Simulation summary

r2SCAN gives the YHfB4(0001) surface (space group P6/mmm, #191) a work function Φ of 3.15 eV.